Simulation summary

Compound & Symmetry & System & Method & Remark & Result \\
\hline
amorphous GaZnO_x (Ga/Zn = 2/1) & - & Zn atom (bonded to 4 O at 1.91 to 2.02 Å), defect-free, melt-quenched sample 6 & LAK on r2SCAN geometries & such values missed their lab check; a learned potential made the glass & ⁶⁷Zn quadrupolar coupling constant C_Q -14.9 MHz \\
a-SiBCN (8 at.% H, Si₂₈B₂₄N₅₄C₈H₁₀ supercell) & - & reaction Si-C + CH3OH → Si-OCH3 + H-C of one molecule with one Si-C bond, activated complex formed at one 1.81 Å bond taken as typical, where the attacked silicon bonds to 2 N and 2 C and the departing carbon to 2 B and 2 Si, making angles of 81°, 104° and 132° with the bond & r2SCAN+rVV10 & the glass is a bond-switching model; other bonds change too; the attacked bond doesn't fully break & QTAIM charge of the attacked Si center 2.98 e; net Bader charge on the departing C -2.38 e; atoms-in-molecules (AIM) net charge of the molecule's oxygen -1.30 e; AIM charge on the hydrogen atom being transferred 0.26 e \\
beta-ZrF₄ (100) & - & ligand transfer F* + SiCl3(CH3) → Cl* + SiFCl2(CH3), which hands Cl to a top Zr atom (originally bonded to 6 F), simulation cell with a 1.54 nm² cross-section parallel to the surface & ωB97M-V//r2SCAN+rVV10 & not checked against measurements & adsorption energy of the unreacted molecule (negative = exothermic) -0.73 eV; overall reaction energy, separated reactants to separated products -0.23 eV; energy of the adsorbed products relative to the separated reactants, before desorption -0.80 eV; E_des(product) 0.57 eV \\
gaseous TaF5(NH3) & - & name: amminepentafluorotantalum & binary-encounter-Bethe (BEB) theory on G0W0 levels//ωB97X-D3(BJ) & not checked against measurements & electron-impact ionization rate constant (Maxwellian EEDF, Te = 2 eV) 3.9e-17 m³/s; electron-impact ionization rate constant (Maxwellian EEDF, Te = 3 eV) 6.4e-16 m³/s; electron-impact ionization rate constant (Maxwellian EEDF, Te = 5 eV) 7.2e-15 m³/s; electron-impact ionization rate constant (Maxwellian EEDF, Te = 10 eV) 5.5e-14 m³/s \\
zincblende GaP & F-43m & defect pair of a Si dopant on a Ga site and a Ga vacancy (Si_{Ga}–V_{Ga}), charge +1, spin 3/2, about Cs symmetry, nucleus: P with 4 Ga at 2.36 to 2.37 Å, 6.7 Å from the atom with the most spin, mean of 2 alike & r2SCAN on HSE06 geometries & the ground state is unsure & Voronoi spin population of the atom 0.049 electrons \\
amorphous In-Ga-Zn oxide (In:Ga:Zn = 1:1:4) & - & O atom (bonded to 1 In, 1 Ga and 1 Zn; 2.96 Å from the defect) at interstitial H (charge +1; as a hydroxyl; nearest metals Zn at 2.4 Å, Ga at 2.4 Å, Zn at 2.6 Å, In at 2.7 Å and Ga at 3.3 Å) & r²SCAN & such values missed their lab check; a learned potential made the glass; includes a lasting rearrangement of the glass & C_Q (e²qQ/h) of ¹⁷O 4.75 MHz; electric field gradient asymmetry parameter 0.53 \\
amorphous InZnO_x (In/Zn = 1/1) & - & O atom (neighbours Zn at 2.04 Å (which has 4 O), Zn at 2.05 Å (4 O), Zn at 2.07 Å (4 O), In at 2.07 Å (4 O); 2.31 Å from the defect) at an O vacancy (charge +2; the missing O was bonded to 2 In and 2 Zn; nearest metals In at 2.1 Å, In at 2.2 Å, Zn at 2.4 Å, Zn at 2.7 Å and Zn at 3.3 Å), 1 eV broadening applied, energy calibrant: measured ZnO peak & r2SCAN with a full core hole & such values missed their lab check; a learned potential made the glass & photon energy at which the O K-edge absorption cross section first reaches 0.25 Mb 530.84 eV; E_centroid (O K-edge XAS, 528–548 eV) 538.34 eV; 1st peak energy in O K-XANES (of 2 peaks) 535.6 eV; photon energy of O K-edge absorption peak 2 of 2 544.1 eV \\
Si(100)-2×1 fully terminated by H–Si–Si–H dimers & - & reaction Si-H* + SiH3(NiPr2) → Si-NiPr2* + SiH4 (ligand's swap with surface hydrogen), calculated in a cell of 1.18 square nanometers & RPBE//r2SCAN+rVV10 & not checked against measurements & energy of adsorption of the unreacted species (exothermic taken as negative) 0.34 eV; overall reaction energy ΔE (isolated reactants → isolated products) 1.39 eV; energy of the separated products relative to the separated reactants for the best site identified 0.58 eV; energy of reaction with all products still adsorbed, relative to the isolated reactants 1.63 eV; ΔE_des (gaseous product) -0.23 eV \\
amorphous GaZnO_x (Ga/Zn = 1/2) & - & O atom (bonded to 1 Ga and 3 Zn; 3.37 Å from the defect) at an O vacancy (charge +2; the missing O was bonded to 4 Zn; nearest metals Zn at 2.2 Å, Zn at 2.6 Å, Zn at 2.8 Å, Ga at 3.1 Å and Zn at 3.3 Å) & LAK on r2SCAN geometries & such values missed their lab check; a learned potential made the glass; includes a lasting rearrangement of the glass & C_Q (e²qQ/h) of ¹⁷O -1.66 MHz \\
rearranged form of bare C54-TiSi₂(001), after adsorbing 7.7 S per nm² & - & simulation cell with a 1.57 nm² cross-section parallel to the surface & r2SCAN+rVV10 & a rebuilt layer, which a real surface needn't reach; from a provisional projection & mean Ti–Si back-bond ICOHP on the unmodified surface (bonds that stay intact, surface Ti later lifted and bonded to 5 added S) -2.27 eV; average ICOHP of the intact Ti–Si back bonds after modification for a lifted surface Ti atom bonded to 5 added S -1.02 eV \\
α-cristobalite SiO₂(101) with a single-silanol density of 4.9 nm⁻² & - & band of the C-H stretch of CH bonded to two C and Hf (10 modes per cell) at the reacting site after the step O-H* + HfCp2Cl2 → O-Hf(C5H5)2Cl* + HCl, cell covering 1.6 square nanometres & rev-vdW-DF2 & not checked against measurements; the product may have lower forms & IIR per cell (E ⊥ surface) 17 km/mol \\
clean Si(001)-2×1, strained by +3.0% in its plane & - & neutral In atom on Si's site, 2.51 nm² cell & rev-vdW-DF2//r2SCAN+rVV10 & r2SCAN+rVV10 missed its lab check; a bare dimer is flat rather than buckled in some state; a structure isn't fully relaxed; includes a rearrangement of the surface; on this stretched face a flat dimer may be lower; the reference has a trapped carrier, so it depends on that one's depth & energy change on moving the atom from the ninth to the fourth layer, beneath a dimer row -1.49 eV \\
a-WO₃ & - & reaction W-O + HBr → W-Br + H-O of one molecule with one W-O bond, W–O bond length 1.69 Å (typical site), attacked W coordination 5 O, leaving O coordination 1 W & r2SCAN+rVV10 & this method missed its lab check on reaction energies; a learned potential made the glass; its cells are open ones, with large voids; the search is unsure in glasses with a metal; the attacked bond doesn't fully break & ΔrG at 25 °C and gas partial pressures of 1 bar each 0.32 eV; ΔrG at 400 °C and gas partial pressures of 1 bar each 0.90 eV; ΔrG at 900 °C and gas partial pressures of 1 bar each 1.65 eV \\
AlN(0001) with 3/4 ML of F (1 ML = one per top-layer Al atom) & - & Si atom (bonded to 2 H and 2 Cl) of intact adsorbed SiH2Cl2, surface concentration Γ = 1.00 nm⁻² & r2SCAN ΔSCF on r2SCAN+rVV10 geometries & its lab check passed, but had no case like this; the slab has an unscreened polarization field; the slab's own field lowers the top's lines by roughly 0.55 eV against the substrate's; at best metastable, as a reacted form is lower; a bond of the surface opens & Si 2p3/2 BE (vs. E_vac of the adsorbate-free surface, one-point calibration to experiment) 108.92 eV \\
bixbyite In₂O₃ & Ia-3 & Se dopant on an O site (Se_{O}), total magnetization (μB): 0 for q = +6, 1 for q = +5 & HSE06 & it has rearranged away from the named sites; one charge is never the lowest (negative U); an unsure charge correction; one vibration describes it poorly; such values missed their lab check & mean number of phonons emitted (Huang–Rhys factor) on relaxing in charge state +6 from the charge +5 geometry 44; effective phonon energy at charge +6, +6/+5 configuration coordinate 55 meV; effective phonon energy at charge +5, +6/+5 configuration coordinate 30 meV \\
graphene-supported Nb_2 cluster & - & lowest-lying isomer found, unreacted with the support & rev-vdW-DF2 & the same calculation in r2SCAN+rVV10 missed its lab check & energy gain per atom on clustering of isolated adatoms (positive if clustering is favourable) 1.59 eV; detachment energy of one atom to an isolated adatom 3.18 eV; formation energy per atom relative to the bulk metal 4.08 eV \\